First-principles data

Calculations on the reaction N-H* + Ru(C6H6)(chd) → N-Ru(C6H6)(chd·H)* (Ru(C6H6)(chd) = (benzene)(1,3-cyclohexadiene)ruthenium) at a full inhibitor layer of acetic acid (bound by AcOH + NH2* → C2H3O2* + NH3; 4.3 per nm²) on amorphous Si$_3$N$_4$ with 4.3 NH$_2$ and 4.3 NH per 100 Å² of surface (1.16 nm² surface unit cell) with r2SCAN+rVV10 (remark: a spectator ligand has slipped on or left its metal; one patch of a glass that a learned potential made; the slab has a lower form) yield a Bader charge of the reacting N atom at the transition state of -1.96 e, a Bader charge of the reacting H atom at the transition state of 0.12 e, a Bader charge of the reacting Ru atom at the transition state of 0.67 e and a Bader charge of the reacting C atom at the transition state of -0.11 e. Calculations on the reaction N-H* + N-AlMe(OiPr)* → (N)2Al(OiPr)* + CH4 (later ligand exchange; following N-H* + AlMe2(OiPr) → N-AlMe(OiPr)* + CH4; the grafted Al is bonded to one N and one NH2 of the surface) on AlN(10-10), with one NH2 on each top Al and one H on each top N (0.93 nm² cell) with r2SCAN+rVV10 yield a Bader charge of the reacting N atom at the transition state of -1.79 e, a Bader charge of the reacting H atom at the transition state of 0.31 e, a Bader charge of the reacting Al atom at the transition state of 2.54 e and a Bader charge of the reacting C atom at the transition state of -0.48 e.